Within PBEsol, the (110) Au₃CuIn₂ surface (P4mm) (10.0 Å slab) is found to have a vacuum work function of 4.7 eV. Within LDA, the (110) rock salt YN surface (Fm-3m) (8.6 Å slab) is found to have a vacuum work function of 3.0 eV.